Calculated properties

According to DFT-r2SCAN, the iridium silicide Ir2Si3 [P2_1/m] has a ΔEf of -0.61 eV atom⁻¹.

According to DFT-r2SCAN, the barium yttrium zinc oxide Ba3Y8ZnO16 [P-4m2] has a density ρ of 5.10 g/cm3, an E_hull (compound itself excluded from the hull) of 81 meV per atom and a cohesive energy per atom of 6.48 eV atom⁻¹.

According to DFT-r2SCAN, the zinc scandium nitride Zn3Sc2N4 [P6_3/mmc] has a density ρ of 5.56 g/cm3 and an E_hull (compound itself excluded from the hull) of 1 meV per atom.

At the r2SCAN+rVV10 level, GeMoO5 [P2_1/c] shows a ΔEf of -1.95 eV atom⁻¹.